Calculated properties

A Ga atom (with a share of the trapped electrons; neighbours O at 1.84, 1.91 and 1.91 Å; nearest metal In at 2.64 Å; 1.71 Å from the defect) at an O vacancy holding one H (charge -1; as H on metal; the missing O was bonded to 1 In, 1 Ga and 1 Zn; nearest metals In at 1.6 Å, Ga at 1.7 Å, Zn at 2.5 Å, Zn at 2.7 Å and Ga at 3.7 Å) in am-InGaZnO4 was studied in r2SCAN ΔSCF (remark: not checked against measurements; a learned potential made the glass; metals trap two of the electrons, and in HSE06 such forms are almost never as stable as charge +1; without the cell's charged background, about 0.2 eV higher per unit of positive charge), where its Ga 2p chemical shift in binding energy, referenced to the average of all Ga sites in the defect-free film equals -0.14 eV.